First-principles data

Formula, Symmetry, Method, ε_2^inter(0.5 eV), ε_2^inter(0.75 eV), ε_2^inter(1 eV), ε_2^inter(1.25 eV), ε_2^inter(1.5 eV), ε_2^inter(2 eV)
Pd4Cu3Te, Fmmm, DFT (r2SCAN), 39, 36, 33, 29, 26, 20